Calculated properties

1. L12 MnPt$_3$, lithium-on-manganese substitution, substitution level 1/8: DFT-PBEsol N(E) within ~0.4 eV of E$_F$ 0.833 states/eV per atom, electron spin polarization in an energy window around E$_F$ 32.43 %, total magnetic moment per cell 28.62 μB, largest atomic spin magnetic moment 3.760 μB
2. Nb$_2$Cu (P4/nmm, No. 129): r2SCAN+SOC N(E) within ~0.2 eV of E$_F$ 0.715 states/eV per atom
3. (100)-oriented Mn$_2$AlSi surface (I4/mmm, No. 139), 3.7 Å slab: DFT-HSE06 largest atomic spin magnetic moment 3.960 μB
4. Cu4O3 (I41/amd), Cd substituting for Cu (4-fold site), 1 in 16: DFT-r2SCAN c-axis lattice parameter 9.841 Å, mean distance between the dopant and its 4 nearest neighbours 2.200 Å, relative change in volume per atom 3.531 %
5. ZrTiGe$_2$O$_8$ (P2, No. 3), silicon-on-germanium substitution (site 1 of 2), substitution level 1/4: DFT-HSE06 (remark: doubtful: it includes the strain energy of another functional's geometry) energy of substitution -2.98 eV
6. Bi2InO4F (C2/m), neutral O vacancy (4-fold site), 24-atom cell: DFT-HSE06 average outward displacement of the defect's nearest neighbors 0.012 Å, maximum atomic displacement in the host lattice 0.255 Å
7. Mg3La4Ag (P4/mmm): DFT-r2SCAN N(E) within ~0.4 eV of E$_F$ 0.987 states/eV per atom
8. TaWReS$_6$ (Cm, No. 8), isolated sheet, 3L: HSE06+D3(BJ) calculated E$_{gap}$ 1.25 eV